Relaxed structures from a DFT study of the step O-H* + O-MoO2Cl* → (O)2MoO2* + HCl (earlier: MoO2Cl2 binds at O-H and loses Cl as HCl) on hydroxylated monoclinic HfO2(001), with 7.6 bridging OH per nm²

They can include metastable forms, forms that only their symmetry keeps from distorting, and reference structures, such as a clean host or a free molecule. Many lattices were held, and may come from another functional. Learned potentials proposed many of the starting structures, and made any amorphous part.

A slab (14 H, 32 Hf, 1 Mo and 74 O atoms), relaxed in r2SCAN+rVV10 with the first 36 atoms held:
121
Lattice="10.179 0 0 0 10.3684 0 0 0 23" pbc="T T F"
H 3.292 1.962 4.75
H 8.381 1.962 4.751
H 3.289 7.146 4.75
H 8.379 7.145 4.75
O 3.831 1.323 5.223
O 8.92 1.324 5.223
O 3.829 6.508 5.222
O 8.919 6.507 5.222
H 0.565 0.193 5.391
H 5.654 0.192 5.391
H 0.564 5.377 5.39
H 5.653 5.374 5.393
O 4.339 3.886 5.525
O 9.429 3.885 5.525
O 4.34 9.07 5.524
O 9.429 9.07 5.524
O 1.188 0.791 5.85
O 6.277 0.791 5.849
O 1.187 5.975 5.849
O 6.276 5.973 5.85
Hf 2.993 4.966 6.441
Hf 8.083 4.966 6.441
Hf 2.994 10.15 6.441
Hf 8.083 10.15 6.441
Hf 5.069 2.406 6.675
Hf 10.158 2.406 6.674
Hf 5.069 7.59 6.674
Hf 10.158 7.59 6.674
O 1.733 3.438 6.968
O 6.823 3.437 6.968
O 1.733 8.621 6.968
O 6.823 8.621 6.968
O 3.591 1.225 7.779
O 8.681 1.225 7.779
O 3.592 6.409 7.778
O 8.681 6.409 7.778
O 4.036 3.891 8.057
O 9.121 3.885 8.063
O 4.032 9.068 8.053
O 9.125 9.069 8.053
O 0.821 1.634 8.562
O 5.899 1.653 8.582
O 0.82 6.814 8.567
O 5.899 6.835 8.593
Hf 2.464 2.77 8.939
Hf 2.461 7.951 8.943
Hf 7.558 7.956 8.947
Hf 7.548 2.779 8.956
Hf 4.701 0.21 9.392
Hf 9.78 0.225 9.396
Hf 4.708 5.397 9.415
Hf 9.783 5.403 9.403
O 1.282 4.243 9.703
O 6.399 4.275 9.7
O 1.281 9.43 9.693
O 6.393 9.447 9.676
O 3.132 1.323 10.329
O 8.212 1.33 10.346
O 3.127 6.511 10.362
O 8.213 6.51 10.36
O 3.614 3.834 10.602
O 8.715 3.851 10.64
O 3.609 9.022 10.604
O 8.711 9.02 10.61
O 0.375 0.947 11.236
O 0.384 6.12 11.241
O 5.446 0.879 11.264
O 5.432 6.062 11.318
Hf 2.049 10.157 11.533
Hf 2.046 4.944 11.55
Hf 7.163 4.95 11.605
Hf 7.147 10.129 11.55
Hf 4.305 2.392 11.991
Hf 9.368 2.404 12.037
Hf 4.261 7.583 12.016
Hf 9.349 7.555 12.019
O 5.99 3.466 12.331
O 5.923 8.683 12.342
O 0.85 3.546 12.41
O 0.809 8.748 12.402
O 2.724 1.285 12.885
O 7.792 1.278 12.908
O 2.655 6.451 12.971
O 7.795 6.479 12.95
O 3.225 3.926 13.141
O 3.135 9.146 13.142
O 8.276 3.958 13.245
O 8.232 9.126 13.157
O 10.12 1.652 13.929
O 10.134 6.867 13.936
O 5.003 1.758 13.981
O 4.894 7.006 14.015
Hf 1.623 8.018 14.214
Hf 1.668 2.734 14.267
Hf 6.778 2.753 14.275
Hf 6.709 7.95 14.264
Hf 3.75 0.233 14.506
Hf 8.828 0.184 14.517
Hf 3.762 5.343 14.478
Hf 8.791 5.436 14.721
O 5.534 4.434 14.939
O 0.474 9.57 15.102
O 5.565 9.61 15.072
O 0.282 4.047 15.211
H 6.151 5.113 15.341
O 2.391 1.284 15.436
O 7.227 6.416 15.428
O 7.498 1.269 15.451
H 1.102 10.189 15.534
H 6.198 10.229 15.497
O 2.675 4.041 15.635
O 2.376 6.522 15.631
O 8.027 8.944 15.671
O 2.924 9.002 15.651
O 7.836 3.842 15.803
H 3.429 8.426 16.227
H 8.375 3.21 16.287
H 8.469 8.354 16.29
Mo 1.253 5.194 16.448
O 9.884 6.09 16.476
O 1.541 4.788 18.053

A slab (14 H, 32 Hf, 1 Mo and 74 O atoms), relaxed in rev-vdW-DF2 with the first 36 atoms held:
121
Lattice="10.179 0 0 0 10.3684 0 0 0 23" pbc="T T F"
H 3.292 1.962 4.75
H 8.381 1.962 4.751
H 3.289 7.146 4.75
H 8.379 7.145 4.75
O 3.831 1.323 5.223
O 8.92 1.324 5.223
O 3.829 6.508 5.222
O 8.919 6.507 5.222
H 0.565 0.193 5.391
H 5.654 0.192 5.391
H 0.564 5.377 5.39
H 5.653 5.374 5.393
O 4.339 3.886 5.525
O 9.429 3.885 5.525
O 4.34 9.07 5.524
O 9.429 9.07 5.524
O 1.188 0.791 5.85
O 6.277 0.791 5.849
O 1.187 5.975 5.849
O 6.276 5.973 5.85
Hf 2.993 4.966 6.441
Hf 8.083 4.966 6.441
Hf 2.994 10.15 6.441
Hf 8.083 10.15 6.441
Hf 5.069 2.406 6.675
Hf 10.158 2.406 6.674
Hf 5.069 7.59 6.674
Hf 10.158 7.59 6.674
O 1.733 3.438 6.968
O 6.823 3.437 6.968
O 1.733 8.621 6.968
O 6.823 8.621 6.968
O 3.591 1.225 7.779
O 8.681 1.225 7.779
O 3.592 6.409 7.778
O 8.681 6.409 7.778
O 4.043 3.89 8.072
O 9.128 3.885 8.078
O 4.039 9.068 8.067
O 9.132 9.069 8.067
O 0.826 1.628 8.575
O 5.905 1.647 8.593
O 0.825 6.808 8.58
O 5.905 6.828 8.603
Hf 2.467 2.771 8.959
Hf 7.552 2.779 8.975
Hf 2.465 7.952 8.963
Hf 7.562 7.956 8.966
Hf 4.703 0.212 9.413
Hf 9.783 0.226 9.418
Hf 4.71 5.399 9.436
Hf 9.785 5.405 9.425
O 1.284 4.237 9.737
O 6.4 4.267 9.735
O 1.282 9.422 9.727
O 6.394 9.439 9.709
O 3.13 1.323 10.357
O 8.211 1.33 10.373
O 3.126 6.511 10.389
O 8.213 6.511 10.388
O 3.624 3.834 10.641
O 3.619 9.021 10.641
O 8.722 9.019 10.648
O 8.725 3.851 10.679
O 5.455 0.887 11.294
O 0.382 0.952 11.269
O 0.391 6.126 11.276
O 5.441 6.069 11.348
Hf 2.053 4.943 11.596
Hf 7.155 10.128 11.594
Hf 2.055 10.154 11.577
Hf 7.171 4.95 11.65
Hf 4.311 2.39 12.037
Hf 9.372 2.402 12.084
Hf 4.265 7.58 12.062
Hf 9.356 7.555 12.067
O 5.994 3.476 12.393
O 5.926 8.693 12.401
O 0.853 3.552 12.468
O 0.813 8.754 12.464
O 2.728 1.284 12.937
O 7.793 1.278 12.962
O 2.657 6.451 13.025
O 7.798 6.48 13.006
O 3.234 3.925 13.201
O 3.146 9.146 13.201
O 8.243 9.126 13.213
O 8.29 3.958 13.309
O 10.13 1.648 13.985
O 5.011 1.758 14.04
O 10.144 6.862 14.002
O 4.903 7.002 14.071
Hf 1.678 2.733 14.333
Hf 6.787 2.756 14.346
Hf 6.717 7.95 14.331
Hf 1.633 8.02 14.286
Hf 3.773 5.338 14.549
Hf 3.767 0.225 14.574
Hf 8.844 0.176 14.584
Hf 8.806 5.43 14.794
O 5.546 4.434 15.026
O 0.498 9.581 15.187
O 5.589 9.616 15.156
O 0.292 4.038 15.293
H 6.174 5.134 15.42
O 2.39 1.269 15.509
O 7.5 1.254 15.526
O 7.222 6.4 15.501
H 1.139 10.227 15.595
H 6.234 10.257 15.565
O 2.693 4.025 15.721
O 2.392 6.519 15.712
O 8.062 8.919 15.737
O 2.956 8.988 15.724
O 7.856 3.829 15.888
H 3.449 8.413 16.329
H 8.396 3.189 16.379
H 8.489 8.341 16.391
Mo 1.272 5.184 16.541
O 9.896 6.088 16.567
O 1.566 4.781 18.159

A slab (14 H, 32 Hf, 1 Mo and 74 O atoms), relaxed in PBEsol with the first 36 atoms held:
121
Lattice="10.179 0 0 0 10.3684 0 0 0 23" pbc="T T F"
H 3.292 1.962 4.75
H 8.381 1.962 4.751
H 3.289 7.146 4.75
H 8.379 7.145 4.75
O 3.831 1.323 5.223
O 8.92 1.324 5.223
O 3.829 6.508 5.222
O 8.919 6.507 5.222
H 0.565 0.193 5.391
H 5.654 0.192 5.391
H 0.564 5.377 5.39
H 5.653 5.374 5.393
O 4.339 3.886 5.525
O 9.429 3.885 5.525
O 4.34 9.07 5.524
O 9.429 9.07 5.524
O 1.188 0.791 5.85
O 6.277 0.791 5.849
O 1.187 5.975 5.849
O 6.276 5.973 5.85
Hf 2.993 4.966 6.441
Hf 8.083 4.966 6.441
Hf 2.994 10.15 6.441
Hf 8.083 10.15 6.441
Hf 5.069 2.406 6.675
Hf 10.158 2.406 6.674
Hf 5.069 7.59 6.674
Hf 10.158 7.59 6.674
O 1.733 3.438 6.968
O 6.823 3.437 6.968
O 1.733 8.621 6.968
O 6.823 8.621 6.968
O 3.591 1.225 7.779
O 8.681 1.225 7.779
O 3.592 6.409 7.778
O 8.681 6.409 7.778
O 4.03 9.072 8.049
O 9.122 9.073 8.049
O 4.033 3.895 8.055
O 9.118 3.889 8.059
O 0.813 1.646 8.566
O 5.892 1.663 8.585
O 0.813 6.825 8.571
O 5.893 6.844 8.594
Hf 2.459 2.781 8.937
Hf 2.458 7.962 8.941
Hf 7.554 7.966 8.944
Hf 7.544 2.791 8.954
Hf 4.691 0.219 9.389
Hf 9.771 0.233 9.393
Hf 4.698 5.406 9.413
Hf 9.773 5.411 9.401
O 1.273 4.251 9.696
O 6.389 4.283 9.695
O 1.273 9.44 9.682
O 6.385 9.456 9.667
O 3.12 1.327 10.328
O 8.201 1.334 10.345
O 3.115 6.514 10.362
O 8.202 6.513 10.36
O 3.6 3.834 10.596
O 8.7 3.85 10.632
O 3.596 9.02 10.596
O 8.698 9.018 10.601
O 0.357 0.94 11.24
O 0.367 6.113 11.245
O 5.428 0.872 11.267
O 5.416 6.057 11.318
Hf 2.032 4.94 11.548
Hf 7.133 10.125 11.543
Hf 2.036 10.154 11.525
Hf 7.149 4.947 11.601
Hf 4.282 2.388 11.986
Hf 9.343 2.398 12.031
Hf 4.238 7.576 12.013
Hf 9.331 7.551 12.015
O 5.974 3.456 12.319
O 5.91 8.67 12.327
O 0.832 3.537 12.399
O 0.798 8.737 12.385
O 2.701 1.285 12.879
O 7.766 1.279 12.903
O 2.632 6.45 12.969
O 7.779 6.48 12.952
O 3.202 3.928 13.134
O 8.211 9.132 13.143
O 3.116 9.152 13.132
O 8.254 3.962 13.234
O 10.081 1.671 13.932
O 10.109 6.88 13.941
O 4.965 1.777 13.986
O 4.864 7.021 14.013
Hf 1.596 8.035 14.21
Hf 1.64 2.741 14.257
Hf 6.746 2.766 14.265
Hf 6.679 7.96 14.252
Hf 3.725 0.233 14.497
Hf 8.8 0.188 14.507
Hf 3.737 5.344 14.475
Hf 8.762 5.44 14.712
O 5.521 4.465 14.914
O 5.559 9.639 15.045
O 0.469 9.611 15.073
O 0.253 4.055 15.198
H 6.163 5.193 15.277
O 2.327 1.258 15.421
O 7.441 1.253 15.44
O 7.171 6.398 15.416
H 1.12 10.289 15.433
H 6.213 10.305 15.419
O 2.643 4.039 15.627
O 2.353 6.532 15.636
O 8.02 8.927 15.643
O 2.914 9.001 15.635
O 7.812 3.836 15.787
H 3.406 8.403 16.218
H 8.364 3.19 16.26
H 8.44 8.346 16.3
Mo 1.224 5.205 16.43
O 9.844 6.087 16.469
O 1.516 4.799 18.04
